DFT results

ωB97M-V/SMD//B3LYP-D4 gives the third transition state in the aqueous cleavage of the Ti-N bond of Ti(OOH)(OH)2-NHTi(OH)3 (a cluster model of titanium nitride in peroxide) by HO2⁻ (keeping its O-O bond) (3 further explicit waters, etchant at 1 mol/L, a path on which the metal first binds the new group; at this point: H transfer) a Ti-N Wiberg bond order (bond to the leaving group) of 0.52, an intrinsic atomic orbital charge on the central Ti of 1.45 e and an intrinsic atomic orbital charge on the leaving N of -0.96 e.